When Ba4MgSe5 [R-3m] is calculated with DSH, the calculated energy gap is 3.22 eV.

We ran PBEsol on ZnHfN2 [I-42d] and found that its static refractive index n(0) averaged over directions is 2.617 and its refractive index difference ne − no is 0.060.

When Sn3PbSi2 [Imm2] is calculated with LDA (remark: without LO-TO splitting), the highest optical phonon frequency at Γ is 335 1/cm.

We ran HISS on In3AlP3As [Cm] and found that its calculated energy gap is 2.04 eV.

When RaTe3 [P-42_1m] is calculated with HSE06, the calculated energy gap is 1.26 eV.

We ran PBEsol on VNi2Ag [P4/mmm] and found that its enthalpy of formation is 0.00 eV/atom.

We ran HSE06 on Hg4S3Se [I4/mmm] (at the lattice parameters of Cd4S3Se) and found that its wavenumber of the lowest-lying optical phonon at the Brillouin zone centre (negative if imaginary) is 38.94 1/cm.

When SrScZn4 [Pmmm] is calculated with PBEsol, the mass density is 5.598 g/cc, the nearest-neighbor distance averaged over all atoms is 2.669 Å, the length of lattice vector a is 3.320 Å, the b lattice parameter is 4.424 Å, the unit-cell parameter c is 7.958 Å and the average distance from the Sr site to its 14 nearest neighbors is 3.207 Å.